crystal  space group  system  theory  remark  result
BaN3Cl  P21/m, no. 11  (010) face, 6.7 Å thick layer  r2SCAN+SOC  doubtful: it includes the strain energy of another functional's geometry  surface formation energy 0.39 J/m2
CuIrS2  P21/m, no. 11  (100) face, 11.8 Å thick layer  r²SCAN  -  ionization potential (IP) 5.38 eV
UCo3  C2/m, no. 12  substitutional Fe impurity at the Co site (FeCo) (site 1 of 3), on 1 of 27 sublattice sites  r²SCAN  -  unit-cell parameter a 8.182 Å; unit-cell parameter b 4.724 Å; cell parameter along the c axis 8.423 Å; mean dopant–neighbour distance over the 6 closest atoms 2.451 Å; volume change per atom 0.005 %
Zr3Ge  P1  neutral Zr interstitial, 32-atom cell  TASK  -  electronic DOS in a window of about ±0.4 eV centered on the Fermi energy 0.755 states/eV per atom
Cd4HgSeTe4  I-4  -  TASK  -  hole effective mass mh* harmonically averaged over directions 0.240 m0
α-TeVO4  P21/c, no. 14  -  HSE  -  calculated width of the largest electronic gap close to EF 2.765 eV; calculated HOMO-LUMO energy gap ΔEHL 2.765 eV; maximum local spin moment 0.808 μB
SrPdIn  P-62m, no. 189  (10-10) face, 6.5 Å thick layer  HSE  -  calculated energy gap 0.00 eV
PdSnS  Pca21  neutral Sn-on-Pd antisite, 24-atom cell, from the pure elements  GGA-PBEsol  -  formation energy 1.95 eV